Ba3Pd3Cu, (001) film, about 15 Å thick (on the ordered crystal's own axes) by HSEsol+SOC -> electron work function 2.48 eV
TiNi2 (space group P63/mmc), (10-10) surface, 12.2 Å film by LDA -> electron work function 4.16 eV
ZrTa2 (space group P6_3/mmc, No. 194), (10-10) facet, slab thickness = 9.6 Å by PBEsol -> electron work function 3.90 eV
Hf4Se (space group I-42d, No. 122), (100) facet, slab thickness = 8.2 Å by HSE06 -> electron work function 3.23 eV
FePt3Ga (space group C2/c, No. 15), (001) facet, slab thickness = 8.7 Å by PBEsol -> electron work function 5.14 eV
AlB2-type ScZn2, (11-20) facet, slab thickness = 6.4 Å by r²SCAN+rVV10 -> electron work function 4.31 eV
TiMo3 (space group Cmmm, No. 65), (010) facet, slab thickness = 9.0 Å by r²SCAN+SOC -> electron work function 4.61 eV
BaRhCu2, (11-20) film, about 8 Å thick (on the ordered crystal's own axes) by PBEsol -> electron work function 3.44 eV